Simulation summary

Crystal  Symmetry  Case  Functional  Remark  Result
amorphous In-Ga oxide (In:Ga = 3:1)  -  O atom (bonded to 2 In and 1 Ga; 2.87 Å from the defect) at interstitial H (charge -1; as H on metal; nearest metals Ga at 1.6 Å, In at 2.4 Å, In at 3.1 Å, In at 3.3 Å and Ga at 3.6 Å)  HSE06 on r²SCAN geometries  such values missed their lab check; a learned potential made the glass; usually not the lowest form at this charge; includes a lasting rearrangement of the glass  C_Q (e²qQ/h) of ¹⁷O 3.72 MHz
elementary step NH$_{3}$* → NH$_{2}$* + H* on PF$_{3}$-covered Ir(111) with 2.9 preadsorbed PF$_{3}$ per nm²  -  lateral cell area: 1.03 nm²  rev-vdW-DF2  this method missed its lab check on clean surfaces' barriers  activation barrier relative to the adsorbed reactant 1.36 eV; reverse activation barrier from the separately adsorbed products 0.95 eV; difference in gas-referenced transition-state energy between the covered and clean surfaces (covered − clean) 0.01 eV
the reaction SiBrI3* → SiI3* + Br* on Si-terminated C49-TiSi2(021) (axes a < c < b)  -  -  harmonic transition-state theory on rev-vdW-DF2  this method missed its lab check on barriers; the surface itself rearranges; an adsorbate has partly split; a lower path, on which other bonds change too, may exist; further bonds break past the saddle  300 °C reverse rate constant per site at unit coverages, log10(k/s⁻¹) -6.8
the gas-phase dissociative electron attachment e⁻ + MgCl(NiPr2) → MgCl⁻ + NiPr2  -  -  B2GP-PLYP-D3(BJ)//ωB97X-D3(BJ)  not checked against measurements  thermochemical threshold E$_{th}$(0 K) 1.60 eV
amorphous In-Zn oxide (In:Zn = 5:1)  -  O atom (bonded to 3 In and 1 Zn at 2.10 to 2.12 Å), defect-free, quenched sample 4  LAK on r²SCAN geometries  such values missed their lab check; a learned potential made the glass  C_Q (e²qQ/h) of ¹⁷O 2.79 MHz
hydroxylated m-HfO$_{2}$(-111) slab with 2.3 singly coordinated and 2.3 bridge-bonded OH groups per nm² of surface  -  surface O atom (bonded to Hf, and to Zr of the adsorbate; accepting an H bond from O; level with the adsorbate-free surface's top heavy atom) beside the adsorbed product of the step O-H* + ZrCp(NMe2)3 → O-Zr(C5H5)(NMe2)2* + HNMe2, areal coverage of 0.76 per square nanometer  PBEsol ΔSCF on r²SCAN+rVV10 geometries  its lab check passed, but had no case like this; the product may have lower forms  O 1s core-level binding energy (CLBE, from the surface's pre-adsorption vacuum level, aligned to one measured peak) 534.87 eV; O 1s BE shift from the substrate signal -0.48 eV
In-Zn-O in the amorphous phase (In:Zn at. ratio 1:2)  -  O atom (bonded to 2 In and 2 Zn; 3.35 Å from the defect) at an O vacancy with one H 2.6 Å away (charge -1; as H on metal; the missing O was bonded to 2 In and 1 Zn; the metals nearest to the vacant site are Zn at 1.7 Å, In at 1.7 Å, In at 1.9 Å, In at 3.2 Å and Zn at 3.7 Å)  HSE06 on r²SCAN geometries  such values missed their lab check; a learned potential made the glass; metals trap two of the electrons, and in HSE06 such forms are almost never as stable as charge +1  C_Q (e²qQ/h) of ¹⁷O 1.69 MHz
a 6-layer stack of BN in Ab Bc Ab Bc Ca Bc stacking  -  sites lettered from the bottom, anions in capitals  rev-vdW-DF2 with spin-orbit coupling  not checked against measurements  atom-averaged electrostatic potential of layer 2 minus that of layer 1 (counting from the bottom) 157.0 mV; atom-averaged electrostatic potential of layer 3 minus that of layer 2 (counting from the bottom) -128.8 mV; atom-averaged electrostatic potential of layer 4 minus that of layer 3 (counting from the bottom) 136.7 mV; atom-averaged electrostatic potential of layer 5 minus that of layer 4 (counting from the bottom) 133.9 mV; atom-averaged electrostatic potential of layer 6 minus that of layer 5 (counting from the bottom) -157.1 mV
Cu  Fm-3m, No. 225  (100) cleavage with Cd replacing Cu atoms at the fracture plane, Cd areal density 3.92 nm⁻², i.e. 1 per 4 in-plane primitive cells, uncharged cell, interlayer spacing 1.79 Å at the cut  DFT-r2SCAN  not checked against measurements  change in rigid work of separation per Cd atom relative to the pure crystal -0.74 eV; maximum traction under rigid separation 20.4 GPa; change in peak cohesive stress (σ$_{max}$ − σ$_{max}$,pure)/σ$_{max}$,pure -13.5 %
Ga-Zn-O in the amorphous phase (Ga:Zn at. ratio 1:5)  -  Ga atom (bonded to 4 O at 1.83 to 1.89 Å), defect-free quenched configuration #4  r²SCAN with semicore states  such values missed their lab check; a learned potential made the glass  nuclear quadrupole coupling constant C_Q of ⁷¹Ga 16.6 MHz
wurtzite AlN  P63mc  C on N's site next to Zr on Al's site, charge -1, spin 1/2, about Cs symmetry, nucleus: Zr with 4 N at 2.09 to 2.78 Å and 1 C at 2.14 Å, part of the defect and with the most spin  DD-PBE0 on HSE06 geometries  hardly checked against measurements for such a metal; the orbital term is left out, and may be large; the isotropic part lacks core polarization  ⁹¹Zr dipolar hyperfine term T (A∥ = a$_{iso}$ + 2T) -13.0 MHz
amorphous TiO2  -  reaction Ti-O + H2S → Ti-SH + H-O of one molecule with one Ti-O bond, at one 1.96 Å bond picked as typical, with the attacked Ti bonded to 6 O, and the leaving O to 3 Ti at angles of 99° and 102° to the bond, at the transition state  r²SCAN+rVV10  a learned potential made the glass; other bonds change too; the attacked bond doesn't fully break  net atomic charge on the attacked Ti (Bader) 2.26 e; Bader effective charge of the departing O atom -1.16 e; AIM charge on the sulfur atom from the reactant molecule -0.20 e; net atomic charge of the transferred H from Bader analysis 0.33 e
alpha-quartz SiO$_{2}$  P3$_{2}$21, No. 154  P-Ga pair (P$_\text{Si}$–Ga$_\text{Si}$), charge +1, spin 1/2, about C1 symmetry, nucleus: Ga with 4 O at 1.75 to 1.92 Å, part of the defect, 1.92 Å from the atom with the most spin  PBEsol on HSE06 geometries  HSE06, which gave the structure, may spread the hole too far; the sign means little, as η is near 1  ⁶⁹Ga quadrupole coupling constant -38.5 MHz
pristine (110) face of RuAl  -  ordered monolayer of the thiol C6HF5S (R-SH → RS* + ½ H2, R = pentafluorophenyl), molecules packed at 3.99 per nm², 2 to a cell  optB88-vdW on rev-vdW-DF2 geometries  not checked against measurements; r2SCAN+rVV10's magnetism here may be an artefact; noisy by about 0.05 eV  substrate workfunction (WF) before SAM deposition 4.92 eV
MoP  P-6m2, No. 187  Bi at the Mo position  DFT-r2SCAN  not checked against measurements  Bi impurity formation energy, referenced to bulk Bi and bulk Mo 6.19 eV
Si at the Σ5 (001) twist grain boundary in fcc Al  -  1 solute atom per 0.80 nm²  DFT-r2SCAN  this method missed its lab check  minimum segregation energy over all sites, relative to a substitutional site in bulk Al (negative if bound) -0.28 eV